Task: estimate the PBE result for orthorhombic MoGe2.
Answer: density of electronic states g(E) within roughly 0.4 eV on either side of the Fermi level 0.154 states/eV per atom

Q: What does optB88-vdW give for a Zn atom occupying a Si lattice site (ZnSi) (site 4 of 4) in Ir2TiHfSi4 (space group #6) (ε_biaxial = +2%, strain plane (001) in the ordered-cell basis, Zn doping level 6.25%)?
A: The density of electronic states g(E) within roughly 0.4 eV on either side of the Fermi level is 0.513 states/eV per atom.